DFT results

Al2HgSe4 (#227); PBE; compression modulus: 62 GPa; vs experimental value: Al2HgSe4 (defect chalcopyrite, I-4): bulk modulus = 66 GPa